First-principles data

At the DFT (PBEsol) level, HfMoV2O8 (hafnium molybdenum vanadium oxide) [P2, no. 3] shows a mean distance from the Mo site to its 6 nearest neighbours of 1.965 Å.
According to DFT (PBE), intermetallic Li2LaAl [Fm-3m, no. 225] (remark: without LO-TO splitting) has a highest zone-center phonon of 323 cm⁻¹.
At the PBE+U level, SrNi2Al2O6 (strontium nickel aluminum oxide) [I4/mcm, no. 140] shows a lattice constant a of 9.839 Å and a lattice constant c of 6.504 Å.
According to rev-vdW-DF2, Co2NF [R3m, no. 160] has a magnetic moment of 0.5 μB per atom.